Computed values

DFT-PBEsol predicts that AgCuGa2Se4 (I-4) (+2% biaxial strain in the (001) plane, other dimensions held) has a mean distance to the nearest neighbour of 2.472 Å, a shortest distance from Ga to its first shell of neighbours of 2.465 Å and a longest distance from Ga to its first shell of neighbours of 2.481 Å.
DFT-PBEsol gives YGaTl (P-62m) (on the lattice of YGaSn) a mean distance to the nearest neighbour of 2.836 Å and a mean distance from the Tl site to its 4 nearest neighbours of 2.833 Å.
DFT-r2SCAN predicts that HfO₆SiZr (P3m1) (on the lattice of HfZrTiO6) has a mean distance to the nearest neighbour of 2.016 Å and a mean distance from the Si site to its 8 nearest neighbours of 2.031 Å.
DFT-PBE gives ordered Ga₀.₅Al₀.₅Sb₀.₇₅As₀.₂₅ (R3m) (+1% biaxial strain in the (11-20) plane, other dimensions held) a mean distance to the nearest neighbour of 2.630 Å, a shortest distance from Ga to its first shell of neighbours of 2.517 Å and a longest distance from Ga to its first shell of neighbours of 2.703 Å.
DFT-r2SCAN gives ordered TiCoGe₀.₅Si₀.₅ (P6̄) (+3% uniaxial strain along [0001], other dimensions held) a mean distance to the nearest neighbour of 2.423 Å, a shortest distance from Ti to its first shell of neighbours of 2.597 Å and a longest distance from Ti to its first shell of neighbours of 3.142 Å.
DFT-PBEsol gives a sheet of NbS₂Se₂W (-0.75% biaxial strain in its plane) a mean distance to the nearest neighbour of 2.447 Å, a height between the outermost atoms of 3.267 Å, a shortest distance from W to its first shell of neighbours of 2.393 Å and a longest distance from W to its first shell of neighbours of 2.535 Å.
DFT-PBE gives ordered Mg₀.₅Cd₀.₅S (R3̄m) (+1.5% biaxial strain in the (0001) plane, other dimensions held) a mean distance to the nearest neighbour of 2.690 Å, a shortest distance from Cd to its first shell of neighbours of 2.760 Å and a longest distance from Cd to its first shell of neighbours of 2.760 Å.
DFT-PBEsol predicts that ordered In₀.₇₅Ga₀.₂₅P (P4̄3m) (-3.6% uniaxial strain along [110], other dimensions held) has a mean distance to the nearest neighbour of 2.409 Å, a shortest distance from P to its first shell of neighbours of 2.346 Å and a longest distance from P to its first shell of neighbours of 2.515 Å.
PBE+D3(BJ) gives ordered AlTe₀.₂₅Se₀.₅S₀.₂₅ (P3m1) (+2.25% shear strain between [1-100] and [0001]) a mean distance to the nearest neighbour of 2.471 Å, a shortest distance from Se to its first shell of neighbours of 2.463 Å and a longest distance from Se to its first shell of neighbours of 2.465 Å.
PBE+D3(BJ) predicts that Mo2S3Se (P-3m1) (+3% biaxial strain in the (0001) plane, other dimensions held) has a mean distance to the nearest neighbour of 2.445 Å, a shortest distance from Mo to its first shell of neighbours of 2.421 Å and a longest distance from Mo to its first shell of neighbours of 2.536 Å.
DFT-r2SCAN gives the tungsten ruthenium nitride WRuN (P4/nmm) (+2.4% uniaxial strain along [100], other dimensions held) a mean distance to the nearest neighbour of 2.320 Å, a shortest distance from N to its first shell of neighbours of 2.134 Å and a longest distance from N to its first shell of neighbours of 2.230 Å.
DFT (LDA) gives the copper niobium oxide CuNbO₃ (R3̄c) (-3.6% uniaxial strain along [1-100], other dimensions held) a mean distance to the nearest neighbour of 1.901 Å, a shortest distance from O to its first shell of neighbours of 1.881 Å and a longest distance from O to its first shell of neighbours of 1.975 Å.
DFT-PBE predicts that Au₂Cl₃P₃Ta₂ (Amm2) (on the lattice of Ag2Ta2P3Cl3) has a mean distance to the nearest neighbour of 2.508 Å and a mean distance from the Au site to its 4 nearest neighbours of 2.580 Å.
DFT-PBEsol gives O₂Ti(B) (C2/m) (+2.4% biaxial strain in the (001) plane, other dimensions held) a mean distance to the nearest neighbour of 1.876 Å, a shortest distance from Ti to its first shell of neighbours of 1.774 Å and a longest distance from Ti to its first shell of neighbours of 2.150 Å.
DFT-PBEsol predicts that a sheet of CdI2 (+0.75% biaxial strain in its plane) has a mean distance to the nearest neighbour of 2.981 Å, a height between the outermost atoms of 3.381 Å, a shortest distance from Cd to its first shell of neighbours of 2.981 Å and a longest distance from Cd to its first shell of neighbours of 2.981 Å.
DFT-PBE predicts that the tantalum tungsten carbide TaWC₂ (R3̄m) (+2.4% uniaxial strain along [1-100], other dimensions held) has a mean distance to the nearest neighbour of 2.218 Å, a shortest distance from Ta to its first shell of neighbours of 2.233 Å and a longest distance from Ta to its first shell of neighbours of 2.260 Å.
DFT-PBE predicts that ordered In₀.₇₅Ga₀.₂₅Sb₀.₂₅As₀.₇₅ (R3m) (+1% biaxial strain in the (0001) plane, other dimensions held) has a mean distance to the nearest neighbour of 2.646 Å, a shortest distance from As to its first shell of neighbours of 2.501 Å and a longest distance from As to its first shell of neighbours of 2.705 Å.
rVV10 predicts that Ge₂Te₅V₂ (P3̄m1) (+1.5% shear strain between [1-100] and [11-20]) has a mean distance to the nearest neighbour of 2.860 Å, a shortest distance from V to its first shell of neighbours of 2.740 Å and a longest distance from V to its first shell of neighbours of 2.951 Å.
DFT (LDA) gives intermetallic Ti₂TaRh₆Pt₃ (Pmm2) (on the lattice of Ti2TaCo6Pt3) a mean distance to the nearest neighbour of 2.549 Å and a mean distance from the Rh site to its 12 nearest neighbours of 2.575 Å.
DFT (LDA) gives ordered Sr₀.₅Ca₀.₅Zr₀.₅Ti₀.₅O₃ (P4̄2c) (+2% uniaxial strain along [001], other dimensions held) a mean distance to the nearest neighbour of 2.082 Å, a shortest distance from O to its first shell of neighbours of 1.931 Å and a longest distance from O to its first shell of neighbours of 2.062 Å.
DFT-PBEsol gives Rb4Br3Cl (Im-3m) (on the lattice of Cs4Br3Cl) a mean distance to the nearest neighbour of 3.640 Å and a mean distance from the Rb site to its 8 nearest neighbours of 3.640 Å.
PBE+D3(BJ) predicts that ordered InTe₀.₅Se₀.₂₅S₀.₂₅ (P3m1) (+2.25% shear strain between [0001] and [1-100]) has a mean distance to the nearest neighbour of 2.727 Å, a shortest distance from S to its first shell of neighbours of 2.607 Å and a longest distance from S to its first shell of neighbours of 2.610 Å.
DFT-PBEsol predicts that stannite Cu₂GeSe₄Zn (I4̄2m) (+3% biaxial strain in the (001) plane, other dimensions held) has a mean distance to the nearest neighbour of 2.436 Å, a shortest distance from Ge to its first shell of neighbours of 2.464 Å and a longest distance from Ge to its first shell of neighbours of 2.464 Å.
PBE+D3(BJ) predicts that ordered AuGaS₀.₅Se₁.₅ (P3m1) (on the lattice of In2Ga2SSe3) has a mean distance to the nearest neighbour of 2.451 Å and a mean distance from the Au site to its 4 nearest neighbours of 2.424 Å.
DFT-PBEsol predicts that double perovskite Ba₂NbO₆Y (+2% biaxial strain in the (111) plane, other dimensions held) has a mean distance to the nearest neighbour of 2.222 Å, a shortest distance from Ba to its first shell of neighbours of 2.963 Å and a longest distance from Ba to its first shell of neighbours of 3.034 Å.
DFT-PBE predicts that inverse spinel Mg₂O₄Sn (Imma) (+4.5% shear strain between [010] and [001]) has a mean distance to the nearest neighbour of 2.034 Å, a shortest distance from O to its first shell of neighbours of 1.989 Å and a longest distance from O to its first shell of neighbours of 2.142 Å.
DFT-PBEsol gives Cs2NaBiF6 (Fm-3m) (on the lattice of Cs2CuBiF6) a mean distance to the nearest neighbour of 2.431 Å and a mean distance from the Na site to its 6 nearest neighbours of 2.247 Å.
DFT-PBE gives intermetallic AgIn (P4/mmm) (on the lattice of CuIn) a mean distance to the nearest neighbour of 2.868 Å and a mean distance from the Ag site to its 12 nearest neighbours of 2.953 Å.
DFT-PBEsol gives the copper iron tin sulfide Cu₂FeSnS₄ (Fmm2) (+2.25% shear strain between [010] and [100]) a mean distance to the nearest neighbour of 2.276 Å, a shortest distance from Sn to its first shell of neighbours of 2.485 Å and a longest distance from Sn to its first shell of neighbours of 2.486 Å.
DFT-PBE gives the lanthanum scandium aluminum oxide LaScAl₂O₆ (P4/mmm) (on the lattice of LaYAl2O6) a mean distance to the nearest neighbour of 2.018 Å and a mean distance from the Sc site to its 12 nearest neighbours of 2.621 Å.
DFT-PBEsol gives the gold zinc tin telluride Au₂ZnSnTe₄ (I4̄2m) (+1.12% shear strain between [110] and [001]) a mean distance to the nearest neighbour of 2.686 Å, a shortest distance from Te to its first shell of neighbours of 2.650 Å and a longest distance from Te to its first shell of neighbours of 2.846 Å.
DFT-PBEsol predicts that B2 AlNi (+1.5% shear strain between [110] and [001]) has a mean distance to the nearest neighbour of 2.465 Å, a shortest distance from Al to its first shell of neighbours of 2.465 Å and a longest distance from Al to its first shell of neighbours of 2.500 Å.